DFT results

Crystal & Space group & Case & Theory & Remark & Result \\
\hline
gas-phase dissociative ionization e⁻ + BH2(NEtMe) → BH2⁺ + NEtMe + 2 e⁻ & - & - & B2GP-PLYP-D3(BJ)//ωB97X-D3(BJ) & not checked against measurements & thermochemical threshold at 0 K 13.76 eV \\
SiF$_2$ adsorbed on hydroxylated m-HfO$_2$($\bar{1}$11), 2.3 terminal + 2.3 bridging OH nm⁻² & - & non-dissociative adsorption, θ = 0.76 nm⁻² & r²SCAN+rVV10 & - & energy cost of deforming the surface to its adsorbed geometry 1.05 eV; E$_{def}$(adsorbate) 0.11 eV; adsorbate-surface interaction energy E$_{int}$ at the adsorbed geometry -3.40 eV; nonlocal dispersion contribution to the adsorption energy -0.25 eV; change in zero-point energy upon adsorption 0.07 eV; highest adsorbate harmonic frequency 841 cm^-1 \\
β-Ga2O3 & C2/m & interstitial Ga, in its lowest form at each charge & HSE06 & not checked against measurements & change in charged-state formation energy at E$_F$ = VBM, q = +1, hydrostatic ΔV/V = -1.5% 335 meV; change in charged-state formation energy at E$_F$ = VBM, q = +1, hydrostatic ΔV/V = +1.5% -327 meV; strain-induced shift in formation energy under +2% in-plane biaxial strain on (001), q = +1, E$_F$ = E$_{VBM}$ -534 meV; ΔE$_f$ (q = +1, E$_F$ = E$_{VBM}$) at -1% strain under uniaxial stress along [100] 103 meV; ΔE$_f$ (q = +1, E$_F$ = E$_{VBM}$) at +1% strain under uniaxial stress along [100] -105 meV \\
Sc-O bond breaking by OH⁻(aq) in Sc$_2$O$_3$ modeled as a Sc(OH)$_2$(H$_2$O)-OSc(OH)$_2$(H$_2$O) cluster & - & reactants plus 3 explicit H2O, etchant conc. 1 M, hydrolysis route & r²SCAN-D4/SMD//B3LYP-D4 & this method missed its lab check; includes the metal's uptake of water; the metal may hold too few waters; forms with a further bridge, which can be much lower, were left out & Gibbs free energy of the reactant complex relative to the separated reactants at 25 °C -88.4 kJ/mol; Gibbs free energy of activation for Sc–O bond cleavage at 25 °C relative to the separated reactants -41.6 kJ/mol; relative free energy of the product complex (PC) at 25 °C, with the sum of the isolated reactants set to zero -52.6 kJ/mol \\
substitutional W on the Mo site with an adjacent H adatom in freestanding single-layer 2H-MoS$_2$ & - & - & HSE06 & not checked against measurements & binding energy (energy cost of separating the pair) for neutral defects 0.00 eV \\
the gas-phase addition MoO2F2 + SiH4 → MoO(SiH3)(OH)F2 & - & - & ωB97X-D3(BJ) & - & d(H–Si) of the broken bond in the product 2.96 Å; MBO of the broken H–Si bond in the product 0.00; Mo–Si internuclear separation for the product's new bond 2.53 Å; Mayer bond order of the product's new molybdenum–silicon bond 0.93; H–O internuclear separation for the product's new bond 0.96 Å; Mayer bond order of the product's new hydrogen–oxygen bond 0.95 \\
amorphous InGaZnO4 with 6.9 OH per nm² & - & O atom (bonded to H and C; accepting an H bond from O, donating an H bond to O) of intact adsorbed HCOOH, coverage 0.86 per nm² & PBEsol ΔSCF on r²SCAN+rVV10 geometries & its lab check passed, but had no case like this; one small patch, and a learned potential made the glass; the surface is metastable, as it has a lower form & O 1s XPS peak position on a binding-energy scale zeroed at the adsorbate-free surface's vacuum level and calibrated with one measured line 538.15 eV; O 1s CLS relative to the substrate component 3.50 eV \\
clean Si-Co-Si trilayer-terminated CoSi$_2$(111) & - & surface Si atom (bonded to 3 Co and 2 Si, and to N of the adsorbate; level with the adsorbate-free surface's top heavy atom; one of 2 alike) beside intact adsorbed SiH(NMe2)3, adsorbed at a surface density of 0.91 × 10¹⁴ per cm² & RPBE ΔSCF on r²SCAN+rVV10 geometries & its lab check passed, but had no case like this; at best metastable, as a reacted form is lower & Si 2p3/2 core-level binding energy relative to E$_F$ (calibrated against one experimental peak) 99.48 eV; Si 2p3/2 CLS relative to the substrate component -0.01 eV \\
the gas-phase reaction TiCl3 → TiCl2 + Cl & - & - & ωB97M-V//PBE0-D3(BJ) & - & molar enthalpy of reaction at 298 K 426.6 kJ/mol \\
In-substituted Al$_{0.83}$Sc$_{0.17}$N in the layered hexagonal phase, kept flat, with In at 16.7% cation-site occupancy & - & zero stress, one Al$_{32}$Sc$_8$In$_8$N$_{48}$ special quasirandom structure (SQS) & r²SCAN+rVV10 & not checked against measurements & a-axis lattice constant 3.429 Å; c-axis length 4.380 Å \\
reaction Co(acac)2* → Co(CH3C(O)CHC(CH2)O)(acac)* + H* on Co/Si-terminated CoSi(100) & - & acac: acetylacetonate & harmonic transition-state theory on rev-vdW-DF2 & this method missed its lab check on barriers & log10(k$_1$/s⁻¹), forward step, T = 200 °C 6.0; log10(k$_1$/s⁻¹), forward step, T = 300 °C 6.9; log10(k$_1$/s⁻¹), forward step, T = 400 °C 7.6; log10 of the reverse rate constant in s⁻¹ at 300 °C, per site at unit coverages 9.9; log10 of the fraction of gas-phase collisions with the surface that lead to reaction at 300 °C 0.0 \\
interstitial H in amorphous In-Ga-Zn-O with an In:Ga:Zn atomic ratio of 1:4:1 & - & structure 1, 174 atoms per cell, E$_F$ = E$_C$, μ = ½E(H$_2$) & HSE06 & a learned potential made the glass; not checked against measurements; includes a lasting rearrangement of the glass & minimum formation energy across sites in the -1 charge state (O–H configuration with two electrons trapped nearby) 0.01 eV \\
aqueous conversion of [Mn(C3H4N2)(H2O)5]²⁺ (octahedral, sextet, ligand bound by 1 ring N, protonated at ring N) to [Mn(C3H4N2)(H2O)6]²⁺ (pentagonal bipyramidal, sextet, ligand bound by 1 ring N, protonated at ring N) & - & balanced by liquid water; ligand, in any protonation state: imidazole & PBE0-D3(BJ)/SMD//B3LYP-D4 with no outer waters & not checked against measurements & change in standard Gibbs free energy at 25 °C 18.7 kJ/mol \\
HfSiO4 & I41/amd & B on Si's site, charge +1, spin 1, about C2v symmetry, nucleus: O with 1 B at 1.55 Å and 2 Hf at 2.32 to 2.46 Å, with the most spin, mean of 2 alike & PBEsol on HSE06 geometries & a lower, rearranged state exists; another electronic state than HSE06's & ¹⁷O A$_{iso}$ -9.74 MHz; ¹⁷O anisotropic hfi parameter (A∥ − a)/2 -8.42 MHz; e²qQ/h for ¹⁷O 2.36 MHz; atomic spin population (Voronoi partitioning) 0.608 electrons \\
amorphous In-Ga oxide (In:Ga = 3:1) & - & O atom (neighbours Ga at 1.85 Å (which has 4 O), In at 2.11 Å (6 O), In at 2.20 Å (6 O)), defect-free, quenched sample 3, 1 eV broadening, energy scale calibrated to ZnO's measured peak & r²SCAN with a full core hole & not checked against measurements; a learned potential made the glass & O K-edge absorption cross section at the 1st of 3 peaks 1.10 Mb; peak absorption cross section at the oxygen K edge (2nd peak out of 3) 0.69 Mb; σ$_{peak}$ (O K-edge XAS, peak 3 of 3) 0.71 Mb \\
reaction of gaseous MoCl$_4$ with 4 SiH$_3$N(CH$_3$)$_2$(g) to give solid MoSi$_2$, 4 HN(CH$_3$)$_2$(g), 2 SiCl$_2$(g) and 4 H$_2$(g) & - & - & rev-vdW-DF2 & this method missed its lab check, putting depositions too far uphill & reaction energy from total electronic energies -0.66 eV; Gibbs reaction energy at 200 °C, all gases at 1 bar each -3.40 eV; Gibbs reaction energy at 300 °C, all gases at 1 bar each -3.98 eV; Gibbs reaction energy at 400 °C, all gases at 1 bar each -4.55 eV \\
AlN (aluminium nitride) & - & complex of a vacancy on the Al sublattice and an interstitial H atom (V$_{Al}$–H$_{i}$), charge 0, spin 1, about Cs symmetry, nucleus: Al with 4 N at 1.87 to 1.89 Å, 1.89 Å from the atom with the most spin, mean of 2 alike & PBEsol on HSE06 geometries & the isotropic part lacks core polarization & isotropic ²⁷Al HFCC -9.32 MHz; axial part b of the aluminum-27 hyperfine interaction (A∥ = A$_{iso}$ + 2b) 0.68 MHz \\
[MoCl(OH)$_2$(H$_2$O)$_3$] species in an aqueous medium & - & six-coordinate octahedral, total spin 3/2 & B3LYP-D4/C-PCM with no outer waters & - & length of the O–H bond to the most positive H atom 0.972 Å; vibrational zero-point energy 259.9 kJ/mol; co-ordination number of the molybdenum centre 6 \\
quartz (silicon(IV) oxide) & P3$_2$21, No. 154 & complex of Ge substituting for Si and a vacancy on the O sublattice (Ge$_{Si}$–V$_{O}$), charge -1, spin 1/2, about C1 symmetry, nucleus: O with 1 Si at 1.57 Å and 1 Ge at 1.87 Å, 1.87 Å from the atom with the most spin & HSE06 & a lower, rearranged state exists & ¹⁷O principal hyperfine coupling constant (smallest in magnitude) -135 MHz; oxygen-17 hyperfine interaction tensor eigenvalue with the middle absolute value -135 MHz; largest-magnitude principal value of the ¹⁷O hyperfine tensor -175 MHz; core contribution to the ¹⁷O Fermi contact term 8.70 MHz \\
GaN (gallium mononitride) & - & complex of Li substituting for Ga and an interstitial H atom (Li$_{Ga}$–H$_{i}$), spin state with total moment 2 μB for defect charge +1 and 1 μB for defect charge 0 & DD-r²SCAN & such values missed their lab check & classical (Franck-Condon) emission energy for radiative electron capture at charge +1 2.60 eV; vertical valence-band-to-defect transition energy, initial charge +1 1.09 eV \\
non-crystalline In–Ga–Zn oxide with [In]:[Ga]:[Zn] = 1:3:6 & - & O atom (bonded to 2 Ga and 2 Zn; 2.94 Å from the defect) at interstitial H (charge -1; as H on metal; nearest metals Zn at 1.6 Å, Zn at 1.7 Å, Ga at 2.3 Å, Zn at 2.8 Å and In at 3.1 Å) & HSE06 on r²SCAN geometries & such values missed their lab check; a learned potential made the glass; usually not the lowest form at this charge & ¹⁷O quadrupole coupling constant (C_Q) 3.04 MHz \\
V (vanadium metal) & Im$\bar{3}$m, No. 229 & C$_{i}$ migration & r²SCAN & this method missed its lab check on diffusivities; run without spin, though r2SCAN would give the crystal moments & classical energy barrier to three-dimensional migration (no ZPE) 1.13 eV; activation barrier for 3D migration including zero-point vibrational energy 1.09 eV \\
one Li atom on free-standing pristine monolayer 1H-WSe2 & - & at the transition state for passing through & r²SCAN+rVV10 & - & atom–sheet distance, measured from the sheet's mid-plane 0.33 Å; Bader charge of Li 0.80 e; site-projected moment of Li (Hirshfeld scheme) 0.03 Bohr magnetons; net spin magnetization 1 Bohr magnetons; r$_{min}$(Li–W) 2.27 Å; r$_{min}$(Li–Se) 2.30 Å \\
inward diffusion of N at the Al/Ir-terminated IrAl(110) surface & - & 2.0 N atoms/nm², from its most stable site up to 2.15 Å deep to that 2.15 to 4.3 Å deep & r²SCAN+rVV10 on rescaled rev-vdW-DF2 geometries & not checked against measurements & effective barrier for the overall process, ZPE not included 1.32 eV \\
BPSG with an atomic ratio B:P:Si = 3:2:14 (modeled as Si$_{28}$B$_6$P$_4$O$_{75}$) & - & reaction Si-O + H2 → Si-H + H-O of one molecule with one Si-O bond, single typical site: bond length 1.62 Å, Si under attack with 4 O neighbors, departing O with 2 Si neighbors and a bond angle of 143° & r²SCAN on r²SCAN+rVV10 geometries & barely checked against measurements; the glass is a bond-switching model; probably about 0.2 eV too low, to judge by coupled cluster on molecules; a higher saddle may lie on the way & saddle-point energy (isolated molecule + pristine glass taken as zero) 2.80 eV; activation energy relative to the molecule's lowest-energy state next to the bond 2.70 eV \\
single Si adatom on C40 NbSi$_2$(11$\bar{2}$0) with mixed Nb/Si termination & - & unreconstructed surface, lowest-energy termination & RPBE + transition-state theory with r²SCAN vibrations & the same calculation in r2SCAN missed its lab check on pure metals' adatoms; this ideal face wouldn't be stable in equilibrium & base-10 logarithm of the defect diffusion coefficient (cm²/s) across [001] at 300 °C -10.6 \\
near-interfacial H_i defect in an a-Al$_2$O$_3$/a-InGaZnO$_4$ stack & - & 1.7 Å inside a-InGaZnO$_4$ from interface 2, coordinated by 1 O (q = +1) or 1 In (q = -1) & HSE06 & one site in one model; one charge is only metastable; the glass itself may hold the carrier; this method missed its lab check; includes rebonding & configuration coordinate displacement ΔQ for the +1/-1 transition 20.9 amu^½ Å \\
AlZr$_2$ & I4/mcm, No. 140 & - & r²SCAN & not checked against measurements & ballistic conductance per unit area across the (001) plane 0.639 ×10¹⁵ S/m²; ballistic conductance per unit area across the (100) plane 0.497 ×10¹⁵ S/m²; ballistic conductance per unit area across the (110) plane 0.501 ×10¹⁵ S/m²; ballistic conductance per unit area across the (101) plane 0.650 ×10¹⁵ S/m²; ballistic conductance per unit area across the (111) plane 0.622 ×10¹⁵ S/m²; ballistic conductance per area, mean over all planes 0.584 ×10¹⁵ S/m² \\
ZnO (zinc monoxide) & - & complex of Ga substituting for Zn and a vacancy on the Zn sublattice (Ga$_{Zn}$–V$_{Zn}$), charge +1, spin 1, about Cs symmetry, nucleus: O with 3 Zn at 2.00 to 2.01 Å, with the most spin, mean of 2 alike & HSE06 & - & ¹⁷O principal hyperfine coupling constant (smallest in magnitude) 35.9 MHz; oxygen-17 hyperfine interaction tensor eigenvalue with the middle absolute value 36.1 MHz; largest-magnitude principal value of the ¹⁷O hyperfine tensor -153 MHz; core contribution to the ¹⁷O Fermi contact term 54.5 MHz \\
N_O point defect in a-HfO$_2$ sandwiched by W(110) contacts & - & N = 8.8×10¹³ cm⁻², 1.1 Å from the electrode's outermost plane at interface 1, site with 1 Hf and 3 W bonds & r²SCAN & one site in one model & Bader charge transfer from defect to electrode, in electrons gained by the electrode -0.27; shortest bond length of the N atom, to W 2.04 Å; atoms-in-molecules (AIM) net charge on the nitrogen atom -1.63 e \\
an O vacancy holding two H in amorphous In-Ga-Zn oxide (In:Ga:Zn = 1:1:4) & - & mean over sites & DD-PBE0 & a learned potential made the glass; not checked against measurements; a larger cell would probably lower r2SCAN's barrier at some sites & lowest single-hop energy barrier to association of two cation-bound H atoms into H$_2$ at net charge 0 1.69 eV \\
amorphous Al2O3 with 7.2 OH per nm² & - & bis(tert-butylimido)bis(dimethylamido)molybdenum adsorbed on a full inhibitor layer of (dimethylamino)trimethylsilane (bound by SiMe3(NMe2) + H* → SiC3H9* + C2H7N; 2.7 per nm²), 1.11 nm² cell, gas at 10 Pa & transition-state theory on HSE06-D3(BJ)//r²SCAN+rVV10 & not checked against measurements; crowded by its periodic images; one patch of a glass that a learned potential made; the slab has a lower form; with estimated vibrations & log₁₀ of the equilibrium fractional surface coverage of the undissociated molecule at 250 °C, reactions excluded -7.0 \\